First-principles data

[r2SCAN] HfNbSi (space group I4/mmm): average atomic basin volume of hafnium from Bader analysis = 15.3 Å3, average atomic basin volume of niobium from Bader analysis = 15.9 Å3, average atomic basin volume of silicon from Bader analysis = 21.9 Å3
[r2SCAN] tetragonal Y5ScAl4 (space group No. 123): average atomic basin volume of yttrium from Bader analysis = 19.3 Å3, average atomic basin volume of scandium from Bader analysis = 26.8 Å3, average atomic basin volume of aluminum from Bader analysis = 30.2 Å3
[r2SCAN] rhombohedral Zn2Ga6Al (space group No. 146): average atomic basin volume of zinc from Bader analysis = 16.2 Å3, average atomic basin volume of gallium from Bader analysis = 19.2 Å3, average atomic basin volume of aluminum from Bader analysis = 12.7 Å3
[r2SCAN] orthorhombic Ti3Nb3Ge4 (space group No. 38): average atomic basin volume of titanium from Bader analysis = 11.0 Å3, average atomic basin volume of niobium from Bader analysis = 17.4 Å3, average atomic basin volume of germanium from Bader analysis = 19.5 Å3
[r2SCAN] rhombohedral La9AlGe3S21 (space group No. 146): average atomic basin volume of lanthanum from Bader analysis = 20.8 Å3, average atomic basin volume of aluminum from Bader analysis = 5.0 Å3, average atomic basin volume of germanium from Bader analysis = 12.1 Å3, average atomic basin volume of sulfur from Bader analysis = 27.9 Å3
[r2SCAN] monoclinic AgInGa11 (space group No. 12): average atomic basin volume of silver from Bader analysis = 18.6 Å3, average atomic basin volume of indium from Bader analysis = 26.7 Å3, average atomic basin volume of gallium from Bader analysis = 18.9 Å3
[r2SCAN] tetragonal Mg2Ir5AlSi2 (space group No. 127): average atomic basin volume of magnesium from Bader analysis = 5.4 Å3, average atomic basin volume of iridium from Bader analysis = 23.2 Å3, average atomic basin volume of aluminum from Bader analysis = 5.2 Å3, average atomic basin volume of silicon from Bader analysis = 7.6 Å3
[r2SCAN] tetragonal Sr2InAl7 (space group No. 115): average atomic basin volume of strontium from Bader analysis = 20.1 Å3, average atomic basin volume of indium from Bader analysis = 30.2 Å3, average atomic basin volume of aluminum from Bader analysis = 22.9 Å3
[r2SCAN+rVV10] triclinic C14H13BrO3 (space group No. 2): average atomic basin volume of carbon from Bader analysis = 9.5 Å3, average atomic basin volume of hydrogen from Bader analysis = 6.3 Å3, average atomic basin volume of oxygen from Bader analysis = 16.7 Å3, average atomic basin volume of bromine from Bader analysis = 35.1 Å3
[r2SCAN] MgZn2-type LuRe2: average atomic basin volume of lutetium from Bader analysis = 13.5 Å3, average atomic basin volume of rhenium from Bader analysis = 20.1 Å3
[r2SCAN+rVV10] triclinic SrP15 (space group No. 2): average atomic basin volume of strontium from Bader analysis = 19.8 Å3, average atomic basin volume of phosphorus from Bader analysis = 21.3 Å3
[r2SCAN+U] LiTi2O4 (space group C2/m): average atomic basin volume of lithium from Bader analysis = 3.0 Å3, average atomic basin volume of titanium from Bader analysis = 7.5 Å3, average atomic basin volume of oxygen from Bader analysis = 14.1 Å3
[r2SCAN] YMnIrSi2 (space group I-4m2): average atomic basin volume of yttrium from Bader analysis = 14.6 Å3, average atomic basin volume of manganese from Bader analysis = 11.9 Å3, average atomic basin volume of iridium from Bader analysis = 23.3 Å3, average atomic basin volume of silicon from Bader analysis = 15.9 Å3
[r2SCAN] SrMgRhZn2 (space group P4/mmm): average atomic basin volume of strontium from Bader analysis = 21.8 Å3, average atomic basin volume of magnesium from Bader analysis = 10.8 Å3, average atomic basin volume of rhodium from Bader analysis = 34.8 Å3, average atomic basin volume of zinc from Bader analysis = 23.6 Å3
[r2SCAN+U] Li5CrBr2Cl6 (space group Cmmm): average atomic basin volume of lithium from Bader analysis = 3.7 Å3, average atomic basin volume of chromium from Bader analysis = 9.5 Å3, average atomic basin volume of bromine from Bader analysis = 32.9 Å3, average atomic basin volume of chlorine from Bader analysis = 30.9 Å3
[r2SCAN] Ag2PO4 (space group I4/mmm): average atomic basin volume of silver from Bader analysis = 22.2 Å3, average atomic basin volume of phosphorus from Bader analysis = 2.9 Å3, average atomic basin volume of oxygen from Bader analysis = 15.7 Å3
[r2SCAN+rVV10] rocksalt LuBi: average atomic basin volume of lutetium from Bader analysis = 16.8 Å3, average atomic basin volume of bismuth from Bader analysis = 41.8 Å3
[r2SCAN] MgRhGa4 (space group Pmma): average atomic basin volume of magnesium from Bader analysis = 7.0 Å3, average atomic basin volume of rhodium from Bader analysis = 20.6 Å3, average atomic basin volume of gallium from Bader analysis = 18.4 Å3
[r2SCAN+rVV10] monoclinic SrPdBr5 (space group No. 15): average atomic basin volume of strontium from Bader analysis = 20.3 Å3, average atomic basin volume of palladium from Bader analysis = 15.3 Å3, average atomic basin volume of bromine from Bader analysis = 35.1 Å3
[r2SCAN+U] triclinic BaV13O18 (space group No. 2): average atomic basin volume of barium from Bader analysis = 23.7 Å3, average atomic basin volume of vanadium from Bader analysis = 8.3 Å3, average atomic basin volume of oxygen from Bader analysis = 11.8 Å3
[r2SCAN] orthorhombic InNbO4 (space group No. 63): average atomic basin volume of indium from Bader analysis = 11.6 Å3, average atomic basin volume of niobium from Bader analysis = 11.8 Å3, average atomic basin volume of oxygen from Bader analysis = 16.3 Å3
[r2SCAN] cubic Pa7Te (space group No. 225): average atomic basin volume of protactinium from Bader analysis = 24.2 Å3, average atomic basin volume of tellurium from Bader analysis = 25.8 Å3
[r2SCAN] monoclinic Sr2Ni2As2N (space group No. 12): average atomic basin volume of strontium from Bader analysis = 18.4 Å3, average atomic basin volume of nickel from Bader analysis = 13.6 Å3, average atomic basin volume of arsenic from Bader analysis = 27.1 Å3, average atomic basin volume of nitrogen from Bader analysis = 14.0 Å3
[r2SCAN] Y6CP2Te3 (space group C2/m): average atomic basin volume of yttrium from Bader analysis = 15.8 Å3, average atomic basin volume of carbon from Bader analysis = 23.6 Å3, average atomic basin volume of phosphorus from Bader analysis = 31.4 Å3, average atomic basin volume of tellurium from Bader analysis = 38.7 Å3